Simulation summary

crystal  space group  functional  result
AgZnF3  R-3c  r2SCAN shifted to the HSE06 gap  long-wavelength index of refraction 1.64; optical dielectric constant 2.68; refractive index at a wavelength of 589 nm 1.65; optical anisotropy Δn in the long-wavelength limit 0.000; double refraction for 589 nm light 0.001; Abbe value 54
monoclinic K2ZrGe2O6  No. 12  r2SCAN shifted to the HSE06 gap  long-wavelength index of refraction 1.84; optical dielectric constant 3.38; refractive index at a wavelength of 589 nm 1.88; optical anisotropy Δn in the long-wavelength limit 0.021; double refraction for 589 nm light 0.023; Abbe value 34
Ca3Th2ZrP6  C2/m  r2SCAN shifted to the HSE06 gap  long-wavelength index of refraction 3.58; optical dielectric constant 12.8; refractive index at a wavelength of 589 nm 3.81; optical anisotropy Δn in the long-wavelength limit 0.313; double refraction for 589 nm light 0.850; lowest photon energy with direct absorption coefficient α_dir ≥ 1 μm⁻¹ 1.08 eV
hexagonal CaAlAsO  No. 186  r2SCAN shifted to the HSE06 gap  long-wavelength index of refraction 2.42; optical dielectric constant 5.83; refractive index at a wavelength of 589 nm 2.56; optical anisotropy Δn in the long-wavelength limit 0.280; double refraction for 589 nm light 0.363; Abbe value 13
triclinic C18H22N2O4  No. 2  r2SCAN+rVV10 shifted to the HSE06 gap  long-wavelength index of refraction 1.69; optical dielectric constant 2.85; refractive index at a wavelength of 589 nm 1.71; optical anisotropy Δn in the long-wavelength limit 0.279; double refraction for 589 nm light 0.302; Abbe value 38
rhombohedral Ba2CuO2Cl  No. 166  r2SCAN shifted to the HSE06 gap  long-wavelength index of refraction 1.82; optical dielectric constant 3.33; refractive index at a wavelength of 589 nm 1.87; optical anisotropy Δn in the long-wavelength limit 0.069; double refraction for 589 nm light 0.085; Abbe value 22
rhombohedral TlAgB2Cl8  No. 148  r2SCAN+rVV10 shifted to the HSE06 gap  long-wavelength index of refraction 1.86; optical dielectric constant 3.45; refractive index at a wavelength of 589 nm 1.89; optical anisotropy Δn in the long-wavelength limit 0.003; double refraction for 589 nm light 0.003; Abbe value 41
Mg2Zn2As3  C2/m  r2SCAN shifted to the HSE06 gap  long-wavelength index of refraction 3.61; optical dielectric constant 13.0; refractive index at a wavelength of 589 nm 4.11; optical anisotropy Δn in the long-wavelength limit 0.243; double refraction for 589 nm light 0.687; lowest photon energy with direct absorption coefficient α_dir ≥ 1 μm⁻¹ 0.85 eV
triclinic Li6Co2OF11  No. 1  r2SCAN+U shifted to the HSE06 gap  long-wavelength index of refraction 1.64; optical dielectric constant 2.69; refractive index at a wavelength of 589 nm 1.70; optical anisotropy Δn in the long-wavelength limit 0.262; double refraction for 589 nm light 0.329; Abbe value 14
rhombohedral CdIn4P4Se  No. 160  r2SCAN+rVV10 shifted to the HSE06 gap  long-wavelength index of refraction 2.94; optical dielectric constant 8.66; refractive index at a wavelength of 589 nm 3.31; optical anisotropy Δn in the long-wavelength limit 0.008; double refraction for 589 nm light 0.013; lowest photon energy with direct absorption coefficient α_dir ≥ 1 μm⁻¹ 1.36 eV
Cs3(AsF6)F  P4/mbm  r2SCAN shifted to the HSE06 gap  long-wavelength index of refraction 1.57; optical dielectric constant 2.46; refractive index at a wavelength of 589 nm 1.48; optical anisotropy Δn in the long-wavelength limit 0.010; double refraction for 589 nm light 0.085; lowest photon energy with direct absorption coefficient α_dir ≥ 1 μm⁻¹ 1.91 eV
AuNbS3  P21/m  r2SCAN+rVV10 shifted to the HSE06 gap  long-wavelength index of refraction 3.74; optical dielectric constant 14.0; refractive index at a wavelength of 589 nm 3.74; optical anisotropy Δn in the long-wavelength limit 1.194; double refraction for 589 nm light 0.681; lowest photon energy with direct absorption coefficient α_dir ≥ 1 μm⁻¹ 0.71 eV
NiVSbO6  P-31c  r2SCAN+U shifted to the HSE06 gap  long-wavelength index of refraction 2.46; optical dielectric constant 6.05; refractive index at a wavelength of 589 nm 2.72; optical anisotropy Δn in the long-wavelength limit 0.148; double refraction for 589 nm light 0.127; lowest photon energy with direct absorption coefficient α_dir ≥ 1 μm⁻¹ 2.61 eV
triclinic C4H6AgN3O3S  No. 2  r2SCAN+rVV10 shifted to the HSE06 gap  long-wavelength index of refraction 1.79; optical dielectric constant 3.20; refractive index at a wavelength of 589 nm 1.82; optical anisotropy Δn in the long-wavelength limit 0.316; double refraction for 589 nm light 0.343; Abbe value 32
rhombohedral CsRb2TlCl6  No. 148  r2SCAN+rVV10 shifted to the HSE06 gap  long-wavelength index of refraction 1.67; optical dielectric constant 2.79; refractive index at a wavelength of 589 nm 1.71; optical anisotropy Δn in the long-wavelength limit 0.009; double refraction for 589 nm light 0.009; Abbe value 24
tetragonal CH2N4O  No. 92  r2SCAN+rVV10 shifted to the HSE06 gap  long-wavelength index of refraction 1.66; optical dielectric constant 2.77; refractive index at a wavelength of 589 nm 1.69; optical anisotropy Δn in the long-wavelength limit 0.125; double refraction for 589 nm light 0.131; Abbe value 43